DFT results

Zr4CN3 (110) surface [P4/mmm, #123], 6.9 Å thick; DFT-LDA; electron work function 2.96 eV
intermetallic BaMgAg (001) surface [Pnma, #62], 17.9 Å thick; HSE06 hybrid DFT; electron work function 2.24 eV
CoPdNi2 [I-4m2], (100) surface, 8.9 Å film; HISS; electron work function 4.32 eV
intermetallic Cu5Sn (100) surface [Cmmm, #65], 7.6 Å thick; vdW-DF3-opt2; electron work function 4.66 eV
La3RuSn, (010) film, about 7 Å thick (on the ordered crystal's own axes), with Lu for the outermost La; PBEsol+SOC; electron work function 3.08 eV
Nb4B2SnS (11-20) surface [P-6m2, #187], 6.6 Å thick; DFT (PBEsol); electron work function 4.09 eV
lanthanum ruthenium antimonide (LaRu2Sb2) [I4/mmm, #139], (101) surface plane, 8.2 Å thick; N12; electron work function 4.15 eV
intermetallic RuRh (10-10) surface [P-3m1, #164], 9.3 Å thick; DFT (PBEsol); electron work function 5.03 eV
Ni5SiSe2 [I4/mmm, #139], 2D sheet, 2-layer slab; HSE06+D3(BJ); electron work function 4.90 eV
Bi3TeSe3 (010) surface [P2_1/m, #11], 4.0 Å thick; r2SCAN meta-GGA; electron work function 4.55 eV
WReSe2S2, 2D sheet; TASK; electron work function 4.07 eV
intermetallic LaAu2ZnGa (100) surface [I-4m2, #119], 8.6 Å thick; HSE06 hybrid DFT; electron work function 3.71 eV
intermetallic TaMo6 (100) surface [I4/mmm, #139], 4.7 Å thick; r²SCAN+SOC; electron work function 3.75 eV
intermetallic Sr3In4Al2 (010) surface [C2/m, #12], 7.3 Å thick; vdW-DF; electron work function 3.03 eV
MgScPt, (001) film, about 8 Å thick (on the ordered crystal's own axes), with Hf for the outermost Sc; BLYP; electron work function 3.53 eV
scandium bismuth oxide (Sc2BiO) [P4/nmm, #129], (100) surface plane, 10.5 Å thick; DFT (PBEsol); electron work function 3.23 eV